At the rVV10 level, trigonal Se1 Te5 Zr3 in P3m1 ((0001) biaxial strain, ε∥ = +1.6%, ε⊥ = 0) (remark: without LO-TO splitting) shows a maximum zone-center phonon frequency (no LO-TO splitting) of 209 cm^-1.